First-principles data

When orthorhombic Co-Pd-Ni compound CoPdNi3 (space group No. 44) (uniaxial [001] strain of -1.2%) is calculated with GGA-PBEsol, the electronic DOS in a window of about ±0.2 eV centered on the Fermi energy is 1.337 states/eV per atom, the spin polarization near the Fermi level is -76.39 %, the largest atomic spin magnetic moment is 1.797 μB, the energy relative to the unstrained structure is 1.218 meV/atom and the axial stress under uniaxial loading (tensile positive) is -2.954 GPa.

We ran HSE06 on rhombohedral Ba-Mg-Ag-Ga compound BaMgAgGa (space group No. 160) (pressurized to 6 GPa) and found that its electronic DOS in a window of about ±0.2 eV centered on the Fermi energy is 0.474 states/eV per atom and its ⟨vF⟩ is 4.123 10⁵ m/s.

We ran HSE06 on orthorhombic PbHgSe2 (lead mercury selenide) (space group No. 38) (pressurized to 4 GPa) and found that its electronic DOS in a window of about ±0.2 eV centered on the Fermi energy is 0.156 states/eV per atom and its ⟨vF⟩ is 6.358 10⁵ m/s.

We ran optB86b-vdW on In3Se4 (space group R-3m) and found that its electronic DOS in a window of about ±0.2 eV centered on the Fermi energy is 0.168 states/eV per atom.